Computed values

We ran r2SCAN + spin-orbit coupling on conduction-band electrons in YScO3 (yttrium scandate) (space group Imma, #74) and found that its Seebeck coefficient at 600 K (doping 1e+18 per cm³) is -563 μV/K, its Seebeck coefficient at 600 K (doping 1e+19 per cm³) is -367 μV/K, its Seebeck coefficient at 600 K (doping 1e+20 per cm³) is -186 μV/K and its Seebeck coefficient at 600 K (doping 1e+21 per cm³) is -90 μV/K. When free holes in La4N2Te2S (space group C2/m, #12) is calculated with r2SCAN + spin-orbit coupling (remark: The undoped crystal's own electrons and holes change the coefficient by 10 μV/K or more up to 10¹⁹ per cm³ at 900 K, and the second set's often at heavier doping and lower temperature too. Those values hang on the gap, and on giving electrons and holes the same relaxation time. r2SCAN usually makes a gap too narrow. HSE06 gives these bands a gap of 1.10 eV), the Seebeck coefficient at 600 K (doping 1e+18 per cm³) is 576 μV/K, the Seebeck coefficient at 600 K (doping 1e+19 per cm³) is 383 μV/K, the Seebeck coefficient at 600 K (doping 1e+20 per cm³) is 202 μV/K and the Seebeck coefficient at 600 K (doping 1e+21 per cm³) is 78 μV/K. When free holes in TiHf2Ba3O9 (space group P-3m1, #164) is calculated with HSE06 + spin-orbit coupling, the Seebeck coefficient at 600 K (doping 1e+18 per cm³) is 810 μV/K, the Seebeck coefficient at 600 K (doping 1e+19 per cm³) is 612 μV/K, the Seebeck coefficient at 600 K (doping 1e+20 per cm³) is 414 μV/K and the Seebeck coefficient at 600 K (doping 1e+21 per cm³) is 217 μV/K. When conduction-band electrons in Sr3ZnNb2O9 (strontium zinc niobate) (space group P-3m1, #164) is calculated with r2SCAN + spin-orbit coupling, the Seebeck coefficient at 600 K (doping 1e+18 per cm³) is -650 μV/K, the Seebeck coefficient at 600 K (doping 1e+19 per cm³) is -454 μV/K, the Seebeck coefficient at 600 K (doping 1e+20 per cm³) is -275 μV/K and the Seebeck coefficient at 600 K (doping 1e+21 per cm³) is -151 μV/K.